{"compound": "Hf2PbGeO8", "space_group": "Cmmm, #65", "method": "DFT-r2SCAN", "remark": "without LO-TO splitting", "highest zone-center phonon frequency [cm-1]": 773}
{"compound": "Mg3Zn2O5", "space_group": "R-3m, #166", "method": "DFT-PBEsol", "elastic constant C13 [GPa]": 93.04, "elastic constant C33 [GPa]": 325.1, "elastic constant C44 [GPa]": 76.67, "Poisson's ratio (Hill average)": 0.271, "longitudinal speed of sound in a polycrystal [km/s]": 7.697, "transverse speed of sound in a polycrystal [km/s]": 4.316}
{"compound": "SrTaN2", "space_group": "R-3m, #166", "method": "DFT-PBEsol", "density of states within about 0.2 eV of the Fermi level [states/eV per atom]": 0.338, "mean Fermi velocity [10⁵ m/s]": 5.823, "Drude plasma energy (mean over directions) [eV]": 5.235, "Drude plasma energy (in the basal plane) [eV]": 5.612, "Drude plasma energy (along c) [eV]": 4.385, "resistivity times mean free path, ρλ (mean over directions) [10⁻¹⁶ Ω m²]": 11.84}
{"compound": "half-Heusler TiIrAs", "space_group": "F-43m", "method": "DFT (LDA)", "volume [Å³/atom]": 17}